Calculated properties

According to HSE06 on r²SCAN geometries, an O atom (bonded to 1 In, 1 Ga and 1 Zn at 1.84 to 2.17 Å) in amorphous InGaZnO4 generated with a cooling rate of 270 K/ps (defect-free, melt-quenched sample 2) (remark: such values missed their lab check; a learned potential made the glass) has a quadrupole coupling C_Q of ¹⁷O of 6.07 MHz.